Computed values

InGaAl2N4 in I-4, V(In) (q = 0) center, 32-atom cell, μi = μi(pure element)
functional: PET-OMat-S (machine-learned potential)
defect formation energy: 5.26 eV

Y2ScAlN4 in P2/m, Al(Y) (q = 0) center (site 2 of 2), 32-atom cell, μi = μi(pure element)
functional: revPBE
remark: doubtful: it includes the strain energy of another functional's geometry
defect formation energy: 1.19 eV

Hf4CN2 in I-4m2, V(N) (q = 0) center (site 1 of 2), 35-atom cell, μi = μi(pure element)
functional: r²SCAN+rVV10
remark: doubtful: it includes the strain energy of another functional's geometry
defect formation energy: 3.62 eV

LiH in R-3m, V(H) (q = 0) center, (111) biaxial strain ε = -2.4%, 54-atom cell, H-rich limit
functional: DFT (LDA)
remark: doubtful: it includes the strain energy of another functional's geometry
defect formation energy: 1.81 eV